Task: estimate the TASK result for Al2O3/GaN(0001) with O_N near the interface (0.9 Å inside GaN from interface 1, Al2O3/GaN on the (0001) Ga face) (remark: one site in one model; shallow levels aren't counted).
Answer: equilibrium trap charge state with the Fermi level at Ev of GaN 1 e and stable defect charge state at EF = EC of GaN -1 e